Magnéli phase O11V6 by r2SCAN -> crystal density 4.72 g/cm³, energy relative to competing phases 0 meV per atom, cohesive energy (E_coh) 6.15 eV atom⁻¹, D(E_F) 0.27 per eV per atom
LiMo4Nd2O16Rb (C2/c, no. 15) by r2SCAN -> crystal density 5.00 g/cm³, energy relative to competing phases -4 meV per atom
AuInTe2 (I-42m, no. 121) by r²SCAN+rVV10 -> crystal density 7.03 g/cm³, energy relative to competing phases 3 meV per atom, cohesive energy (E_coh) 3.12 eV atom⁻¹
CdMg3Te4 (P-4m2, no. 115) by r²SCAN+rVV10 -> crystal density 4.29 g/cm³, energy relative to competing phases 2 meV per atom, cohesive energy (E_coh) 3.00 eV atom⁻¹
AlGa15Ir24La8 (Cmm2, no. 35) by r2SCAN -> crystal density 13.32 g/cm³, energy relative to competing phases 4 meV per atom, cohesive energy (E_coh) 5.94 eV atom⁻¹, D(E_F) 0.57 per eV per atom
La2Te (I4/mmm, no. 139) by r²SCAN+rVV10 -> crystal density 7.07 g/cm³, energy relative to competing phases -8 meV per atom, cohesive energy (E_coh) 4.89 eV atom⁻¹, D(E_F) 0.88 per eV per atom
Hf3In4 (P4/mbm) by PBEsol -> crystal density 10.42 g/cm³, energy relative to competing phases 134 meV per atom, D(E_F) 0.75 per eV per atom
CuGaSe2 (Pna21) by r²SCAN+rVV10 -> crystal density 5.61 g/cm³, energy relative to competing phases 8 meV per atom, cohesive energy (E_coh) 3.69 eV atom⁻¹ [experiment: CuGaSe2 (I-42d): cohesive energy 3.456 eV per atom (mass spectrometry); CuGaSe2 (chalcopyrite, I-42d): density 5.57 g/cm³ (298 K)]
Sc2Se4Sn (Fd-3m, no. 227) by r²SCAN+rVV10 -> crystal density 4.56 g/cm³, energy relative to competing phases 102 meV per atom, cohesive energy (E_coh) 4.67 eV atom⁻¹
Li4Mg (R-3m) by r²SCAN+rVV10 -> crystal density 0.82 g/cm³, energy relative to competing phases 10 meV per atom, cohesive energy (E_coh) 1.67 eV atom⁻¹, D(E_F) 0.39 per eV per atom
Ag16O32SbSi7Zn8 (P1, no. 1) by r²SCANh -> crystal density 6.05 g/cm³, energy relative to competing phases 40 meV per atom
ErMnSi (Pnma) by r2SCAN -> crystal density 7.49 g/cm³, energy relative to competing phases -8 meV per atom, D(E_F) 0.76 per eV per atom